DFT results

* CaMgIn2 (space group Fm-3m, no. 225): r2SCAN (remark: without LO-TO splitting) maximum zone-center phonon frequency (no LO-TO splitting) 183 cm^-1
* Ba2LaBiO6 (space group C2/m, no. 12): r2SCAN (remark: without LO-TO splitting) maximum zone-center phonon frequency (no LO-TO splitting) 647 cm^-1
* CdI2 (space group R-3m, no. 166): r²SCAN+rVV10 (remark: without LO-TO splitting) maximum zone-center phonon frequency (no LO-TO splitting) 150 cm^-1
* NaAg(CN)2 (space group C2/c, no. 15): r2SCAN (remark: without LO-TO splitting) maximum zone-center phonon frequency (no LO-TO splitting) 2221 cm^-1
* CuZnNiF6 (space group P4_2nm, no. 102): r²SCAN+U (remark: without LO-TO splitting) maximum zone-center phonon frequency (no LO-TO splitting) 536 cm^-1
* Ba2CrO5 (space group C2/m, no. 12): r2SCAN (remark: without LO-TO splitting) maximum zone-center phonon frequency (no LO-TO splitting) 942 cm^-1
* Sr5SnTe6 (space group C2/m): r²SCAN+rVV10 (remark: without LO-TO splitting) maximum zone-center phonon frequency (no LO-TO splitting) 147 cm^-1
* SrB2S4 (space group R-3, no. 148): r2SCAN (remark: without LO-TO splitting) maximum zone-center phonon frequency (no LO-TO splitting) 948 cm^-1
* stannite-type Cu2ZnGeS4: r2SCAN (remark: without LO-TO splitting) maximum zone-center phonon frequency (no LO-TO splitting) 373 cm^-1
* double perovskite Sr2YSbO6: r2SCAN (remark: without LO-TO splitting) maximum zone-center phonon frequency (no LO-TO splitting) 743 cm^-1
* LaIr2B2C (space group I4/mmm, no. 139): r2SCAN (remark: without LO-TO splitting) maximum zone-center phonon frequency (no LO-TO splitting) 1178 cm^-1
* LaPt2SnSi (space group P4/nmm): r2SCAN (remark: has imaginary modes; without LO-TO splitting) maximum zone-center phonon frequency (no LO-TO splitting) 366 cm^-1
* calcium-ferrite-type CaGa2O4 (space group Pnma): r2SCAN (remark: without LO-TO splitting) maximum zone-center phonon frequency (no LO-TO splitting) 679 cm^-1
* SrIrP (space group P2_13, no. 198): r2SCAN (remark: without LO-TO splitting) maximum zone-center phonon frequency (no LO-TO splitting) 413 cm^-1
* CoInF5 (space group C2/c, no. 15): r²SCAN+U (remark: without LO-TO splitting) maximum zone-center phonon frequency (no LO-TO splitting) 589 cm^-1
* Mn3GaN (space group Pm-3m): r2SCAN (remark: has imaginary modes; without LO-TO splitting) maximum zone-center phonon frequency (no LO-TO splitting) 584 cm^-1